DFT results

## the gas-phase reaction GaH2(NH2) → GaH + NH3
PBE0-D3(BJ) results
remark: not checked against measurements
reaction enthalpy at 298 K: 114.1 kJ/mol
reaction entropy at 298 K and 1 bar: 128 J/(mol K)

## amorphous Ta2O5 surface with an OH density of 4.7 nm⁻², reaction Mo(C6H6)2 → Mo(C6H6)* + C6H6, 1.27 nm² cell
r2SCAN+rVV10 results
remark: not checked against measurements; a structure isn't fully relaxed; one patch of a glass that a learned potential made; the slab has a lower form
reaction energy (from the separated reactants to the separated products): 1.71 eV
reaction energy (from the separated reactants to the separated products, with the surface annealed): 1.21 eV

## gas-phase dissociation AlMe(NMe2)⁺ → Al(NMe2)⁺ + CH3
ωB97M-V//ωB97X-D3(BJ) results
remark: not checked against measurements
dissociation energy at 0 K: 3.13 eV

## gaseous Ni(CO)3(N2), name: tricarbonyl(dinitrogen)nickel
ωB97M-V//ωB97X-D3(BJ) results
Ni 3d share of the orbital emptied by vertical ionization: 74 %
C 2p share of the orbital emptied by vertical ionization: 9 %
C 2s share of the orbital emptied by vertical ionization: 6 %
O 2p share of the orbital emptied by vertical ionization: 5 %
root-mean-square radius of the orbital emptied by vertical ionization: 1.3 Å

## C out-diffusion at the Al-terminated θ-CuAl2(001) surface, 1.4 C atoms/nm², from its most stable site 2.15 to 4.3 Å deep to that up to 2.15 Å deep
RPBE + harmonic transition-state theory on rescaled rev-vdW-DF2 geometries and vibrations results
remark: not checked against measurements
log10 of the rate constant in s⁻¹ (200 °C): 7.4
log10 of the rate constant in s⁻¹ (300 °C): 8.4
log10 of the rate constant in s⁻¹ (400 °C): 9.1

## pristine Cu(111), reaction Si(nPr)Cl3 → Si(nPr)Cl2* + Cl* (Si(nPr)Cl3 = trichloro(propyl)silane), 0.88 nm² cell
RPBE//r2SCAN+rVV10 results
remark: r2SCAN+rVV10 missed its lab check on barriers
activation barrier (from the adsorbed state): 1.36 eV
transition-state energy (relative to the separated reactants): 1.88 eV

## an O vacancy in amorphous InGaZnO4 (cooled at 270 K/ps), 168-atom sample no. 2, Fermi level at the conduction band minimum, against ½O2
DFT (r2SCAN) results
remark: a learned potential made the glass; not checked against measurements; corrected for the glass's own relaxation
lowest formation energy plus long-range migration barrier (charge +2): 3.32 eV

## gas-phase reaction Bi(OtBu)3 + H2O → Bi(OH)(OtBu)2 + tBuOH
ωB97M-V//PBE0-D3(BJ) results
remark: not checked against measurements
reaction enthalpy at 298 K: 1.9 kJ/mol
Gibbs energy of reaction at 298 K and 1 bar: -9 kJ/mol
Gibbs energy of reaction at 500 K and 1 bar: -19 kJ/mol
Gibbs energy of reaction at 700 K and 1 bar: -30 kJ/mol

## SiF2CH3* → SiFCH3* + F* on W(110)
r2SCAN+rVV10//rev-vdW-DF2 results
remark: not checked against measurements
reaction energy (each species adsorbed separately): 0.16 eV

## fragmentation of surface-bound Al(CH3CH(CH2)CH3)Cl into AlCl and CH3CH(CH2)CH3 adsorbates on the aluminum-terminated (110) facet of Al3Ti
RPBE//rev-vdW-DF2 results
activation barrier from the adsorbed reactant: 0.47 eV

## 4H-SiC, pair made of substitutional chlorine on the carbon site and a hydrogen interstitial defect, 4H polytype, charge +2, on the C site with 4 Si at 1.89 Å, atom: Cl with 4 Si at 2.25 to 2.49 Å, part of the defect
PBEsol ΔSCF on r2SCAN geometries results
remark: such values missed their lab check, which had only other elements
core-level Cl 2p binding-energy shift (relative to Cl on C's site at charge +3): -0.65 eV

## an O vacancy near the interface of HfO2/SiO2 on Si0.5Ge0.5(001) strained to Si, 0.1 Å into the amorphous SiO2 from interface 1, the upper (001) face of Si0.5Ge0.5 against SiO2, at a site bonded to 2 Si
hybrid DFT (HSE06) results
remark: one site in one model; one charge is only metastable; not converged with the cell's size; this method missed its lab check
vertical level above valence band of Si0.5Ge0.5 (charge -2 to -1): 0.47 eV
relaxation energy after the vertical transition (charge -2 to -1): 0.47 eV
mass-weighted displacement ΔQ between the charge states (-1/-2): 5.4 amu^½ Å

## In-Ga-Zn oxide (amorphous, 3:1:1 metal atomic ratio), 11 O atoms (those within 4 Å of the defect) at an O vacancy (charge +2; the missing O was bonded to 4 In; nearest metals In at 2.3 Å, In at 2.4 Å, In at 2.5 Å, In at 2.6 Å and In at 3.6 Å)
DFT (r2SCAN) results
remark: not checked against measurements; a learned potential made the glass; without the cell's charged background, about 0.2 eV higher per unit of positive charge
mean initial-state O 1s binding-energy shift (relative to the same atoms without the defect): 0.42 eV

## bare NiSi(010), in the setting Pnma, whose b is the shortest axis, aniline adsorbed, 1.13 nm² cell
transition-state theory on optB88-vdW//r2SCAN+rVV10 results
remark: not checked against measurements; the slab has a lower form
Arrhenius activation energy of molecular desorption (250 °C): 1.78 eV
log10 of the rate constant of molecular desorption in s⁻¹ (150 °C): -1.2
log10 of the rate constant of molecular desorption in s⁻¹ (250 °C): 2.9
log10 of the rate constant of molecular desorption in s⁻¹ (350 °C): 5.7
log10 of the rate constant of molecular desorption in s⁻¹ (450 °C): 7.6

## gas-phase reaction Al(iBu)Cl2 → AlHCl2 + Me2C=CH2
ωB97M-V//PBE0-D3(BJ) results
remark: this method missed its lab check
activation enthalpy at 298 K (one step): 118.5 kJ/mol
Gibbs energy of activation at 298 K and 1 bar (one step): 126 kJ/mol
Gibbs energy of activation at 500 K and 1 bar (one step): 130 kJ/mol
Gibbs energy of activation at 700 K and 1 bar (one step): 133 kJ/mol

## diffusion of the Si self-interstitial along the coherent interface of C54 TiSi2(001) with O-terminated α-quartz SiO2(0001), matched at 1:1 surface cells, rotated by 0.1°, SiO2 strained by -2.9% and -3.4%, with a the shortest axis and c the longest
RPBE results
remark: the same calculation in r2SCAN missed its lab check; an idealized interface; metastable, as the host can rebuild around the defect
segregation energy from the same defect in bulk TiSi2 (negative if bound): -1.41 eV

## Ge_S defect in a free-standing 2H-WS2 monolayer
hybrid DFT (HSE06) results
remark: such sites, shapes and spins missed their lab check
net spin moment (charge +1): 1 μB
distance from the Ge atom to its nearest neighbour, W (charge +1): 2.83 Å
Bader charge of the Ge atom (charge +1): 0.38 e
net spin moment (charge 0): 2 μB
distance from the Ge atom to its nearest neighbour, W (charge 0): 2.79 Å
Bader charge of the Ge atom (charge 0): 0.21 e

## a-In-Ga-O (cation ratio In:Ga = 2:1), In atom (neighbours O at 2.11, 2.15, 2.18, 2.20 and 2.21 Å; nearest metal In at 3.13 Å; 2.14 Å from the defect) at an O vacancy (charge +1; the missing O was bonded to 3 In and 1 Ga; nearest metals In at 1.9 Å, In at 2.1 Å, Ga at 2.2 Å, In at 2.7 Å and Ga at 3.3 Å)
LAK on r2SCAN geometries results
remark: not checked against measurements; a learned potential made the glass; the isotropic part lacks core polarization; this form is never the stable one in HSE06
isotropic ¹¹⁵In hyperfine coupling: 767 MHz
principal ¹¹⁵In hyperfine value (smallest in size): 721 MHz
principal ¹¹⁵In hyperfine value (middle in size): 722 MHz
principal ¹¹⁵In hyperfine value (largest in size): 857 MHz

## (2×2)-O/Ru(0001) (0.25 ML, hcp hollow), surface Ru atom (bonded to H and 9 Ru; 1.2 Å below the adsorbate-free surface's top heavy atom) beside the adsorbed product of the step N2H4 → NHNH2* + H* (N2H4 dissociates at a bond to H), coverage 0.99 per nm²
r2SCAN+rVV10 results
remark: the product may have lower forms
bond length Ru-H: 1.85 Å
shortest bond length Ru-Ru: 2.57 Å
longest bond length Ru-Ru: 2.74 Å

## one H substituting for O in amorphous In-Ga-Zn oxide (In:Ga:Zn = 1:3:2), charge -1, with H bonded to Ga at 1.55 Å, and 2.48 Å from the nearest O
DFT (r2SCAN) results
remark: a learned potential made the glass; this method's wavenumbers just missed their lab check
highest harmonic wavenumber of H: 1915 cm-1
Bader charge of H: -0.40 e

## GaN, nitrogen self-interstitial, charge +1, spin 1, about Cs symmetry, nucleus: Ga with 4 N at 1.96 Å, 2.91 Å from the atom with the most spin
DD-PBE0 on HSE06 geometries results
remark: the isotropic part lacks core polarization
isotropic ⁶⁹Ga hyperfine coupling a: -8.55 MHz
axial ⁶⁹Ga hyperfine coupling b (A∥ = a + 2b): 0.66 MHz

## In-Ga-Zn oxide (amorphous, 1:1:2 metal atomic ratio), O atom (bonded to 1 Ga and 2 Zn; to 1 In, 1 Ga and 2 Zn without the defect; 2.45 Å from the defect) at an O vacancy (charge +2; the missing O was bonded to 1 In, 1 Ga and 2 Zn; nearest metals Zn at 2.4 Å, Zn at 2.4 Å, Ga at 2.6 Å, Zn at 3.3 Å and Ga at 3.4 Å)
DFT (r2SCAN) results
remark: not checked against measurements; a learned potential made the glass; includes a lasting rearrangement of the glass; without the cell's charged background, about 0.2 eV higher per unit of positive charge; with the core hole its sign may differ
initial-state O 1s binding-energy shift (relative to its element's mean in the defect-free film): 0.08 eV
initial-state O 1s binding-energy shift (relative to the same atom without the defect): -0.71 eV

## surface-hydroxylated m-HfO2(-111) (2.3 OH_t and 2.3 OH_br per nm²), C atom (in C8H13HfO; bonded to 3 C and Hf) of the adsorbed product of the step O-H* + Hf(MeCp)2Me(OMe) → O-Hf(MeCp)Me(OMe)* + MeCpH, coverage 0.76 per nm²
r2SCAN ΔSCF on r2SCAN+rVV10 geometries results
remark: its lab check passed, but had no case like this; the product may have lower forms
core-level C 1s binding energy (from the vacuum level of the adsorbate-free surface, calibrated to one measured line): 289.80 eV

## CH2CH(CH2)O* on Rh(211)
rev-vdW-DF2 results
remark: this method missed its lab check
formation energy (against CH4(g), H2O(g) and H2(g)): 2.74 eV

## HI adsorbed on bare Mo(110), coverage 0.89 per nm², intact
r2SCAN+rVV10 results
remark: at best metastable, as a reacted form is lower in r2SCAN+rVV10
deformation energy of the surface: 0.07 eV
deformation energy of the adsorbate: 0.07 eV
interaction energy of the deformed adsorbate and surface: -1.15 eV
nonlocal dispersion term of the adsorption energy: -0.29 eV
zero-point energy change on adsorption: 0.02 eV
highest harmonic wavenumber of the adsorbate: 1672 cm-1

## hydroxylated (-111) surface of monoclinic ZrO2, with 4.5 bridging OH groups per nm², (cyclopentadienyl)tris(dimethylamido)hafnium adsorbed, 1.33 nm² cell
transition-state theory on HSE06-D3(BJ)//r2SCAN+rVV10 results
remark: not checked against measurements; a lower, reacted state exists; includes a rearrangement of the surface
Arrhenius activation energy of molecular desorption (250 °C): 1.46 eV
log10 of the rate constant of molecular desorption in s⁻¹ (150 °C): 5.5
log10 of the rate constant of molecular desorption in s⁻¹ (250 °C): 8.8
log10 of the rate constant of molecular desorption in s⁻¹ (350 °C): 11.1
log10 of the rate constant of molecular desorption in s⁻¹ (450 °C): 12.7

## In(OH)2(H2O)-OSn(OH)3(aq), before any attack on the bond shown by the dash
B3LYP-D4/C-PCM results
In-O distance (bond to the leaving group): 2.065 Å

## (2×1) Si(001) with H termination everywhere else, band of the Ge-Si stretch of SiH3 bonded to Ge (mixed with the motion of the slab's own bonds; one mode per cell) at the reacting site after the step SiH4(g) → SiH3* + H* (at the two atoms of one dimer (bare Si and bare Ge)), 2.4 nm² cell
rev-vdW-DF2 results
remark: the product may have lower forms
mean length of the stretching bonds: 2.388 Å

## the gas-phase protolysis WCl5 + HN(CH3)2 → W(N(CH3)2)Cl4 + HCl
PBE0-D3(BJ)//ωB97X-D3(BJ) results
remark: the same calculation in ωB97M-V missed its lab check on transition metals' reaction enthalpies; strong spin-orbit coupling is left out
reaction enthalpy at 298 K: -28.2 kJ/mol

## a-In-Ga-O (cation ratio In:Ga = 1:5), O atom (bonded to 3 Ga; 3.06 Å from the defect) at interstitial H (charge -1; as H on metal; nearest metals Ga at 1.7 Å, In at 2.0 Å, Ga at 3.1 Å, Ga at 3.2 Å and Ga at 3.2 Å)
HSE06 on r2SCAN geometries results
remark: such values missed their lab check; a learned potential made the glass; usually not the lowest form at this charge; includes a lasting rearrangement of the glass; the sign means little, as η is near 1
quadrupole coupling C_Q of ¹⁷O: 4.11 MHz

## isolated Au atom on a suspended pristine 1H-WSe2 monolayer
HSE06+rVV10 on r2SCAN+rVV10 geometries results
remark: not checked against measurements
barrier to pass through the sheet from where it lands: 4.18 eV

## InN, substitutional arsenic on the indium site, charge +2, no free-carrier scattering, 1e20 defects/cm³
PBEsol (partly with r2SCAN force constants) + T-matrix and Boltzmann transport results
remark: the same calculation in r2SCAN missed its lab check on dopants that give free carriers; the defect's scattering is probably a little low; the host's gap nearly or wholly closes in this functional
mean phonon-defect scattering rate (0.5 THz): 0.012 ns⁻¹
mean phonon-defect scattering rate (1 THz): 0.20 ns⁻¹
mean phonon-defect scattering rate (1.5 THz): 1.1 ns⁻¹
mean phonon-defect scattering rate (2 THz): 4.8 ns⁻¹
mean phonon-defect scattering rate (3 THz): 40 ns⁻¹
mean phonon-defect scattering rate (4 THz): 63 ns⁻¹